InGaZnO4 (IGZO) (P2/m), Sn substitutional on In paired with a Zn-site vacancy, Ga and Zn ordered in rows, charge -1, on the In site with 6 O at 2.17 to 2.23 Å, atom: O with 1 Sn at 2.02 Å and 2 In at 2.12 to 2.13 Å, 2.0 Å from the defect
functional: HSE06 ΔSCF on r2SCAN geometries
remark: such values missed their lab check
core-level O 1s binding-energy shift (relative to the same site in the perfect crystal): -0.56 eV
core-level O 1s binding-energy shift (relative to the mean over O's sites in the perfect crystal): -0.79 eV